When a neutral missing calcium atom (VCa) (site 1 of 2) in tetragonal Ca3Mg4La intermetallic (P4/mmm, No. 123) (32 atoms per supercell) is calculated with r2SCAN, the mean outward shift of the defect site's first shell of neighbours is -0.461 Å and the largest shift of a host atom is 0.467 Å.